| compound | symmetry | theory | hyperbolic spectral bandwidth Δ(ħω) [eV] | interband ε_2 averaged over 800–2500 nm |
|---|---|---|---|---|
| CaMgPtIn | Amm2 | r²SCAN | 0.00 | 42 |
| CaPd₄Zn₂ | Fmmm, No. 69 | r²SCAN | 0.00 | 34 |
| Ni₅SnP | P4/mmm, No. 123 | r²SCAN | 0.00 | 44 |
| Ca₅AuZn₂ | I4/mcm, No. 140 | r²SCAN | 0.00 | 37 |